DFT results

Q: What does r2SCAN give for In_Sn in Fe2CoSn (F-43m, #216) (1 in every 8 substituted)?
A: The ΔE_sub is 0.24 eV.

Q: What does HSE06 give for Co_Ni in Y5NiPb3 (P63/mcm, #193) (1 in every 4 substituted)?
A: The ΔE_sub is 1.15 eV.